Simulation summary

With DFT (LDA), we obtain for monoclinic Hf$_{3}$ZrO$_{8}$ [C2/m, #12] (under biaxial strain of -1% in the (001) plane) a hole mass (harmonic mean over directions) of 2.024 m_e, an energy relative to the unstrained cell of 2.498 meV/atom and a mean in-plane stress, positive in tension of -3.156 GPa.
Calculations on LiAgCl2 [R-3m] with DFT (r2SCAN) yield a computed band gap of 3.36 eV.